crystal; symmetry; system; functional; remark; surface energy [J m⁻²]
PdTl2; I4/mcm; (101) surface, 6.5 Å film; r2SCAN; -; 0.53
BaAgSF(100) slab; P4/nmm; d_slab = 8.4 Å; HSE06; -; 0.59
NiAg8; I4/mmm; (110) surface, 12.0 Å film; PBEsol; -; 1.09
BeCd3S2Te2(11-20) slab; R3m; d_slab = 4.2 Å; SevenNet-l3i5 (machine-learned potential); -; 0.17
Zr3TiVN5(010) slab; Imm2; d_slab = 8.9 Å; LDA; "not the ground state; doubtful: it includes the strain energy of another functional's geometry"; 1.81
LaPdGa2Si; Imm2; (100) surface, 8.4 Å film; PBEsol; -; 1.30
RhAsP(110) slab; P21/c; d_slab = 8.0 Å; rev-vdW-DF2; doubtful: it includes the strain energy of another functional's geometry; 1.72
Pd3Cu(0001) slab; P63/mmc; d_slab = 8.9 Å; r2SCAN; -; 1.47
CdHg2Te3(110) slab; F222; d_slab = 9.0 Å; PBEsol; -; 0.18
Ti3SiC; Pnma; (001) surface, 17.6 Å film; r2SCAN; -; 2.49
TiNbCAs(11-20) slab; P-6m2; d_slab = 6.5 Å; PET-MAD-S 1.6 (machine-learned potential); -; 2.39
HfPTe(100) slab; Immm; d_slab = 10.8 Å; HSEsol; doubtful: it includes the strain energy of another functional's geometry; 1.33
CoPd2(001) slab; I4/mmm; d_slab = 22.2 Å; MEAM (force field); -; 1.87
lutetium dodecaboride(001) slab; Fm-3m; d_slab = 3.7 Å; r2SCAN+rVV10; -; 4.02
CsCl-type SmTl(110) slab; -; d_slab = 11.0 Å; PET-OMat-S (machine-learned potential); -; 0.72
Y2CuTe(100) slab; Cmcm; d_slab = 8.1 Å; r2SCAN+SOC; doubtful: it includes the strain energy of another functional's geometry; 0.98
ScNbB3; Cmcm; (001) surface, 10.9 Å film; PET-MAD-S 1.6 (machine-learned potential); -; 3.39
Y3Cu2Zn4(001) slab; C2/m; d_slab = 15.1 Å; r2SCAN+SOC; doubtful: it includes the strain energy of another functional's geometry; 1.06
Y5AgIn4(110) slab; P4/mmm; d_slab = 10.0 Å; r2SCAN+SOC; -; 0.95
Sc2PBi; R3m; (11-20) surface, 3.7 Å film; PBEsol; -; 1.00
Co3Ni(111) slab; Pm-3m; d_slab = 4.0 Å; LDA; doubtful: it includes the strain energy of another functional's geometry; 3.00
silver thioarsenate(100) slab; Pmn21; d_slab = 11.6 Å; HISS; doubtful: it includes the strain energy of another functional's geometry; 0.28
NbW2Mo(110) slab; Fm-3m; d_slab = 4.5 Å; HSE06; doubtful: it includes the strain energy of another functional's geometry; 3.21
Ga2NP(010) slab; Cm; d_slab = 8.8 Å; r2SCAN; doubtful: the cell isn't fully relaxed; 0.66
HgTlCl(100) slab; P4/nmm; d_slab = 6.5 Å; HSE06; doubtful: it includes the strain energy of another functional's geometry; 0.12
HfTi4N4(001) slab; I4/m; d_slab = 4.2 Å; PBEsol; -; 1.68
Mg8PdAu2(001) slab; Immm; d_slab = 18.7 Å; r2SCAN+SOC; doubtful: it includes the strain energy of another functional's geometry; 0.99
MgZn4Se4Te(010) slab; Cm; d_slab = 6.1 Å; PET-OMAD-S (machine-learned potential); -; 0.41
Ba2NbO4(001) slab; I4/mmm; d_slab = 19.8 Å; MACE-MPA-0 (machine-learned potential); -; 0.31
Ag2CuAl2; R-3m; (10-11) surface, 9.9 Å film; MACE-MPA-0 (machine-learned potential); doubtful: the cells may differ in a second way, such as a distortion that only some of them made, so their differences needn't come from the stated change; 0.85
aluminum niobate(100) slab; I41md; d_slab = 9.7 Å; PBEsol; -; 1.00
Hf2Ga2Al(100) slab; Fdd2; d_slab = 4.7 Å; PET-OMAD-S (machine-learned potential); -; 1.73